First-principles data

GGA-PBEsol predicts that orthorhombic CrB (sheared by +3.6% between the [100] and [010] axes) has a frequency of the lowest Γ-point optical mode (negative values denote imaginary frequencies) of 284.3 cm-1. r²SCAN predicts that FeSi-type RuSi (ε_[110] = +0.5%, uniaxial) has a frequency of the lowest Γ-point optical mode (negative values denote imaginary frequencies) of 165.6 cm-1. GGA-PBEsol predicts that RuNi2Cu (space group P-6m2) has a frequency of the lowest Γ-point optical mode (negative values denote imaginary frequencies) of 99.50 cm-1. MACE-MPA-0 (machine-learned potential) predicts that NaGaSnO4 (space group I-4) has a frequency of the lowest Γ-point optical mode (negative values denote imaginary frequencies) of 123.9 cm-1. r²SCAN predicts that rhombohedral Al4C3 (space group R-3m) ((10-10)-plane biaxial strain: +1%) has a frequency of the lowest Γ-point optical mode (negative values denote imaginary frequencies) of 177.0 cm-1, a directionally averaged lattice thermal conductivity κL at 300 K of 25.62 W m-1 K-1, a lattice thermal conductivity perpendicular to the c axis at 300 K of 26.38 W m-1 K-1, a κph ∥ c at 300 K of 24.09 W m-1 K-1 and an average lattice thermal conductivity of the isotopically pure crystal at 300 K of 25.66 W m-1 K-1. HSE predicts that L12 TaCo3 (space group Pm-3m) (+2.4% biaxial strain in the (111) plane) has a frequency of the lowest Γ-point optical mode (negative values denote imaginary frequencies) of 160.4 cm-1. GGA-PBEsol gives CdYSn2 (space group P4/mmm) a frequency of the lowest Γ-point optical mode (negative values denote imaginary frequencies) of 81.87 cm-1. GGA-PBEsol gives Cs2PoI6 (space group I4/m) a frequency of the lowest Γ-point optical mode (negative values denote imaginary frequencies) of 11.60 cm-1, a mean clamped-ion dielectric constant of 5.488, an orientationally averaged refractive index in the long-wavelength limit of 2.343 and an optical birefringence (extraordinary minus ordinary) of -0.013. vdW-DF3-opt1 gives LaY2In3 (space group P4/mmm) a frequency of the lowest Γ-point optical mode (negative values denote imaginary frequencies) of 67.42 cm-1. r²SCAN predicts that K2RbSc3S6 (space group Cm) has a frequency of the lowest Γ-point optical mode (negative values denote imaginary frequencies) of 88.93 cm-1, a mean clamped-ion dielectric constant of 5.072 and an orientationally averaged refractive index in the long-wavelength limit of 2.252. GGA-PBEsol predicts that Cu2GaBTe4 (space group I-4) (-1% uniaxial strain along [100]) has a frequency of the lowest Γ-point optical mode (negative values denote imaginary frequencies) of 58.89 cm-1. MACE-MPA-0 (machine-learned potential) gives ordered Hf1.5Zr0.5NS (space group P3m1) a frequency of the lowest Γ-point optical mode (negative values denote imaginary frequencies) of 62.05 cm-1. PET-OMat-S (machine-learned potential) predicts that PdPtBr6 (space group R-3) (keeping the NiPtBr6 lattice) has a frequency of the lowest Γ-point optical mode (negative values denote imaginary frequencies) of 48.43 cm-1. PET-OMAD-S (machine-learned potential) gives ordered In0.25Al0.75P0.5As0.5 (space group Cm) a frequency of the lowest Γ-point optical mode (negative values denote imaginary frequencies) of 57.61 cm-1. MACE-MPA-0 (machine-learned potential) gives Ta5Mo (space group P4/mmm) a frequency of the lowest Γ-point optical mode (negative values denote imaginary frequencies) of 55.65 cm-1. GGA-PBEsol gives ScNi5 (space group F-43m) a frequency of the lowest Γ-point optical mode (negative values denote imaginary frequencies) of 99.10 cm-1.